Computed values

amorphous Ni50Ta50 with one Ni atom replaced by Mo, mean over sites by r2SCAN meta-GGA (remark: not checked against measurements; a learned potential made the glass; only 1 site gave a value; sites were chosen for an easy hop of the host's atom) → energy barrier for hopping into an adjacent Ni vacancy 2.22 eV
originally bare TiN(100) in which 8.4 N per nm² were replaced by 3 F apiece, removal of one surface atom as TiF(g), 0.71 nm² cell by rev-vdW-DF2//r²SCAN+rVV10 (remark: not checked against measurements; a rebuilt layer, which a real surface needn't reach; an upper bound) → energy cost of removal at the easiest site found, with any ligands abstracted from the surface 4.69 eV
reactant complex of the gas-phase reaction Al(CH3CH(CH3)O)(CH3)2 + cyclo[NHSiH2NHSiH2] → Al(cyclo[NSiH2NHSiH2])(CH3)2 + CH3CH(CH3)OH, singlet; second reactant: a molecular model of a silazane ring of two Si; surface modeled: silicon nitride by PBE0-D3(BJ)//ωB97X-D3(BJ) (remark: not checked against measurements; a structure keeps a stray imaginary mode) → H(298 K) − ΣH(free reactants, 298 K) -94.2 kJ/mol
Y_S point defect in suspended monolayer 2H-WS2 by rev-vdW-DF2 (remark: not checked against measurements) → formation energy when neutral (from hcp Y and α-S) 1.99 eV
Pt adatom at a close-packed Mo(110) step by r²SCAN+rVV10 (remark: the slab's magnetism may be an artefact) → distance to the closest Mo atom at the foot of the step 2.54 Å, Bader charge at the step's foot -0.97 e, absolute value of the Hirshfeld magnetic moment at the step's foot 0.00 Bohr magnetons
cubic Ni (No. 225), solute Cd on the (100) surface, unreconstructed, with the step along [011], on the vicinal (9 -1 1) surface with terraces 11.0 Å wide, one Cd per 7.3 Å of step, with Cd attached to the step as an adatom by GGA-PBEsol → atomic magnetic moment of cadmium 0.0 Bohr magnetons
reaction Ir(MeCp)(cod)* → Ir(cyclo[C(CH2)CHCHCHCH])(cod)* + H* on Ir(111) precovered with 1.2 (MeCp) per nm², 1.61 nm² cell, cod: 1,5-cyclooctadiene by harmonic transition-state theory on RPBE//rev-vdW-DF2 (remark: may be too fast, as any rise to the separated fragments isn't counted; the reactant is unbound in this method, so this means little) → log10 k_fwd (s⁻¹) at 200 °C 2.3, log10 k_fwd (s⁻¹) at 300 °C 4.1, log10 k_fwd (s⁻¹) at 400 °C 5.4
orthorhombic ZrSb2 (No. 58), r2SCAN structure, axes c < a < b by r²SCAN + Boltzmann transport with a constant mean free path (remark: not checked against measurements) → Δρ⊥/ρ0 (orbital, averaged over three axes, Bλ = 100 T·nm) 3.3 %, Δρ⊥/ρ0 (orbital, averaged over three axes, Bλ = 1000 T·nm) 95 %, longitudinal orbital MR (three-axis average, field × mean free path = 100 T nm) 1.1 %, longitudinal orbital MR (three-axis average, field × mean free path = 1000 T nm) 16 %
adsorbed Cl atom on Ge(100)-2×1 with each dimer capped by one OH and one H and all OH groups along one side of the row, coverage 0.78 per nm² by r²SCAN+rVV10 (remark: a self-trapped state could be lower; the gap nearly closes, so it's sensitive to the cell and method) → surface deformation energy 0.32 eV, interaction energy of adsorbate and substrate frozen in their adsorbed geometries -2.39 eV, non-local dispersion part of the adsorption energy -0.16 eV, ΔE_ZPE on adsorption 0.02 eV, top harmonic vibrational wavenumber of the adsorbate 143 cm-1
gaseous Hf(MeCp)(NMe2), name: (dimethylamido)(methylcyclopentadienyl)hafnium by PBE0-D3(BJ)//ωB97X-D3(BJ) (remark: not checked against measurements) → VDE (anion) 0.33 eV
ruthenium interstitial in amorphous Ni50Ta50, relaxed from the largest voids, mean over sites by PBEsol on r²SCAN geometries (remark: not checked against measurements; a learned potential made the glass) → solution energy relative to bulk Ru 0.28 eV, transition-state solution energy for the easiest hop, relative to bulk ruthenium 1.66 eV
gaseous TiCp(OH)3, name: (cyclopentadienyl)trihydroxotitanium by ωB97M-V//ωB97X-D3(BJ) → C 2p contribution to the orbital from which the electron is removed in vertical ionisation 78 %, O 2p contribution to the orbital from which the electron is removed in vertical ionisation 11 %, Ti 3d contribution to the orbital from which the electron is removed in vertical ionisation 8 %, r.m.s. radius of the orbital that loses an electron on vertical ionisation 1.9 Å
monoclinic Ga2Ni4La3 (No. 12), r2SCAN structure, axes b < c < a by r2SCAN meta-GGA → ρλ (constant λ, from direction-averaged σ) 18.2 ×10⁻¹⁶ Ω m²
alpha-quartz SiO2, O_i, charge +1, spin 1/2, about C1 symmetry, nucleus: Si with 4 O at 1.60 to 1.63 Å, 4.03 Å from the atom with the most spin by HSE06 hybrid DFT → site spin magnetisation (Voronoi-cell integration) 0.000 electrons
amorphous phase of In-Ga-Zn-O with 2:1:1 cation stoichiometry, O atom (bonded to 2 In, 1 Ga and 1 Zn at 1.84 to 2.21 Å), defect-free, quenched sample 4 by LAK on r²SCAN geometries (remark: such values missed their lab check; a learned potential made the glass) → ¹⁷O quadrupole coupling constant (C_Q) -2.49 MHz
Co(0001) (clean surface), ordered monolayer of the phosphonic acid C11H25O4P (R-PO(OH)2 → RPO3H* + ½ H2, R = 11-hydroxyundecyl), 4.76 molecules per nm², 1 per cell by r²SCAN+rVV10 on rev-vdW-DF2 geometries (remark: not checked against measurements; uncertain by about 0.2 μB) → adsorption-induced change in the spin magnetic moment of the ferromagnetic slab 0.3 μB per molecule
hydroxyl-terminated α-Al2O3(0001) (bridging OH, 15.3 nm⁻²), ordered monolayer of the aminosilane C8H21NSi (O-H* + R-SiMe2(NMe2) → O-SiMe2R* + HNMe2, R = butyl), 3.41 molecules per nm², 2 per cell by optB88-vdW on rev-vdW-DF2 geometries (remark: this kind of calculation missed its lab check; such changes were mostly too negative) → coating-induced work function change Δφ from the vacuum level shift under flat-band conditions 0.43 eV
cubic AlNi (No. 221), free-standing 0.86 nm diameter [110] nanowire, 20 atoms per repeat, as Al10Ni10 by r2SCAN meta-GGA → average change in bond distances from the unrelaxed bulk cut to the optimized geometry -1.8 %, max. NW cross-sectional width (nucleus to nucleus) 7.1 Å
amorphous InGaZnO4, Zn atom (bonded to 4 O; 3.09 Å from the defect) at interstitial H (charge +1; as a hydroxyl; nearest metals Ga at 2.4 Å, Zn at 2.6 Å, Ga at 2.6 Å, Ga at 3.1 Å and Zn at 3.1 Å) by r2SCAN meta-GGA (remark: not checked against measurements; a learned potential made the glass; without the cell's charged background, about 0.2 eV higher per unit of positive charge; with the core hole its sign may differ) → Zn 1s binding energy shift in the initial-state approximation, relative to the Zn mean in the pristine film 0.20 eV, initial-state ΔBE(Zn 1s) vs. the same atom without the defect 0.10 eV
H_i defect in amorphous In-Ga-Zn oxide, cation ratio In:Ga:Zn = 3:1:2, charge -1, as a hydroxyl whose O is bonded to In at 2.17 Å, In at 2.19 Å, with the next O 2.01 Å from H by r2SCAN meta-GGA (remark: a learned potential made the glass; this method's wavenumbers just missed their lab check) → harmonic wavenumber of the O–H stretching mode 3437 cm-1, O-H bond length 0.981 Å, Bader charge of H 0.59 e
Ir4 cluster adsorbed on clean AlN(10-10), unreacted with the surface by HSE06+D3(BJ)//r²SCAN+rVV10 (remark: the same calculation in r2SCAN+rVV10 missed its lab check; a larger cell may hold a lower, longer shape; the flat form isn't level) → energy of the heaped or upright form less the flat-lying form 0.67 eV
reaction 3 Al(CH3)3(g) + 1/2 [RhCl3]2(g) + 3/2 H2(g) → Rh(s) + 3 Al(CH3)2Cl(g) + 3 CH4(g) by r²SCAN+rVV10//rev-vdW-DF2 (remark: this method missed its lab check, putting depositions too far uphill) → reaction energy without zero-point or thermal corrections -7.49 eV, ΔG_rxn (200 °C, each gas at 1 bar) -7.64 eV, ΔG_rxn (300 °C, each gas at 1 bar) -7.72 eV, ΔG_rxn (400 °C, each gas at 1 bar) -7.79 eV
adsorbed Al atom on the Al termination of D0_22-ordered Al3Ti(110), ideal cut, lowest-energy termination by RPBE (remark: the same calculation in r2SCAN missed its lab check on pure metals' adatoms; uses lower magnetic states in which it wasn't relaxed) → Em (∥ [-110]) 0.53 eV, effective diffusion barrier along [-110], formation energy plus migration barrier, stoichiometric crystal at 300 °C 0.73 eV, diffusion barrier Em perpendicular to [-110] 0.90 eV, E_f + Em, diffusion ⊥ [-110], stoichiometric, 300 °C 1.10 eV
wurtzite-phase AlN in which 12.5% of the cations are replaced by magnesium and 12.5% by hafnium, with the substituents filling entire cation columns along the polar axis, stress-free, Al36Mg6Hf6N48 cell by DFT-LDA (remark: the same calculation in r2SCAN+rVV10 missed its lab check) → optical dielectric constant normal to the c-axis 4.91, ε∞ parallel to c 5.17
H_i in a-Ga-Zn-O (Ga:Zn = 2:1), 168-atom sample no. 7 by r2SCAN meta-GGA (remark: a learned potential made the glass; not checked against measurements; the RPA puts such levels lower in energy) → depth of the (+1/-1) level below the conduction band edge with each charge state at its most stable site and only the hydride counted at -1 -0.46 eV, EC − ε(+1/-1) with each charge state at its lowest-energy site -0.39 eV
gas-phase reaction WO(OiPr)4 → W(O)H(OiPr)3 + Me2CO by transition-state theory on r²SCAN-D4//PBE0-D3(BJ) (remark: not checked against measurements) → log10(k∞/s⁻¹) at 200 °C -5.9, log10(k∞/s⁻¹) at 300 °C -2.5, log10(k∞/s⁻¹) at 400 °C -0.1
gaseous YI3, name: yttrium triiodide by binary-encounter-Bethe (BEB) theory on Hartree-Fock orbitals with an ωB97M-V threshold (remark: not checked against measurements; Hartree-Fock's electronic state may differ from DFT's) → maximum of the total ionization cross section σ_ion(E) for electron collisions 19.5 Å², incident electron energy at maximum ionization cross section 54 eV
monoclinic PtCaSi (No. 14), r2SCAN structure, axes b < a < c by HSE06 + Boltzmann transport with a constant mean free path (remark: the same calculation in r2SCAN missed its lab check) → effective carrier density derived from the magnitude of the averaged Hall coefficient at 295 K 1.43 ×10²² cm⁻³, ratio of Hall mobility to mean free path (in nm) at 295 K 1.09 cm2/V·s
interstitial O in amorphous In-Zn oxide (In:Zn = 1:3), charge 0, as a peroxide ion, with O bonded to Zn at 2.00 Å, Zn at 2.08 Å, Zn at 2.22 Å, and O bonded to Zn at 2.04 Å, In at 2.13 Å, Zn at 2.13 Å by r2SCAN meta-GGA (remark: a learned potential made the glass) → distance between the two bonded oxygen atoms 1.513 Å, highest harmonic wavenumber of the defect with the host atoms frozen 808 cm-1, Bader charge averaged over those O atoms -0.72 e
Si(001)-(2×1):H surface, apart from the reacting sites, reaction SbH3(g) → SbH2* + H* (dissociative adsorption) at neighbouring atoms of two dimers in one row (bare Si and bare Si), 2.36 nm² cell by r²SCAN+rVV10 → difference in zero-point energy between the product and the separated reactants (product minus reactants) 0.08 eV
cubic Au (No. 225), O trapped at a vacancy, vacancies in equilibrium, under 1 bar each of H2O and H2, if no compound forms by r²SCAN+rVV10 on rescaled r²SCAN geometries (remark: not checked against measurements) → common logarithm of the equilibrium O-to-host atom ratio in solid solution at 100 °C -48.7, common logarithm of the equilibrium O-to-host atom ratio in solid solution at 400 °C -27.3, common logarithm of the equilibrium O-to-host atom ratio in solid solution at 800 °C -17.2
bixbyite In2O3 (Ia-3), Zr on In's site, C2-symmetric In site, charge +1, no free-carrier scattering, 1e20 defects/cm³, 300 K, relaxation-time approximation by PBEsol (partly with r²SCAN force constants) + T-matrix and Boltzmann transport (remark: the same calculation in r2SCAN missed its lab check on dopants that give free carriers; the defect's scattering is probably a little low) → cut-off frequency below which phonon modes account for 50% of the lattice heat conduction 1.5 THz, MFP at the 50% point of the phonon thermal conductivity accumulation function 130 nm